Calculated properties

Calculations on Mo3Pt2RuSi3 (space group P3m1) with PET-OMat-S (machine-learned potential) yield a compression modulus of 192 GPa.
Calculations on Bi2Ga2InSb (space group P3m1) with PET-OMAD-S (machine-learned potential) yield a compression modulus of 40 GPa.
Calculations on wurtzite GeSi (space group P63mc) with LDA yield a compression modulus of 85 GPa.
With MACE-MPA-0 (machine-learned potential), we obtain for VNbC2 (space group P-6m2) a compression modulus of 325 GPa.